According to r2SCAN shifted to the HSE06 gap, Li2LaAtO6 (R-3) has a refractive index at 589 nm (across c) of 2.01 and a refractive index at 589 nm (along c) of 2.05.
According to r2SCAN meta-GGA, Au3 La3 Si2 (Cmcm, no. 63) has a field gradient Vzz (Si) of 2.32 ×10²¹ V/m² and a field gradient's asymmetry (Si) of 0.93.
At the r2SCAN meta-GGA level, As2 Ba1 Rh5 (Immm, no. 71) shows an interband ε2 (0.5 eV) of 38, an interband ε2 (0.75 eV) of 47, an interband ε2 (1 eV) of 49, an interband ε2 (1.25 eV) of 35, an interband ε2 (1.5 eV) of 31 and an interband ε2 (2 eV) of 22.
According to r2SCAN meta-GGA, Hf2Se3 (C2/c) has a wavelength (dip in reflectance) of 540 nm and a reflectance (dip in reflectance) of 20 %.